* Zn₂ScTe₃F (space group P6̄m2): PBEsol formation energy -1.02 eV per atom
* Al₈Se₇S (space group Cm): r2SCAN+D4 (remark: doubtful: it includes the strain energy of another functional's geometry) formation energy -0.85 eV per atom
* SnSrBr₄ (space group P4/nmm), 2 GPa: rVV10 volume 29.5 Å³ per atom
* yttria (space group P3̄m1), same cell size and shape as La₂O₃: GW (G₀W₀@PBE) calculated smallest direct gap 4.448 eV [measured: unstrained Y2O3 (Ia-3): band gap = 5.6 eV (approximate value)]
* NaBiTi2O6 (space group P4/mmm): SevenNet-l3i5 (machine-learned potential) lowest optical phonon at the zone centre (negative if imaginary) -179.3 cm⁻¹
* Ag2Co3F8 (space group R-3m): rev-vdW-DF2 largest spin moment on one atom 2.664 μB
* Sn₂Ni₃Sb₂ (space group C2/m), uniaxial strain ∥ [001]: +3%: LDA density of states within about 0.2 eV of the Fermi level 0.408 states/eV per atom, energy relative to the unstrained cell 5.251 meV/atom, uniaxial stress, positive in tension 3.104 GPa
* Al₂TeSe (space group R3m): LDA (VWN) hole mass (harmonic mean over directions) 0.297 m_e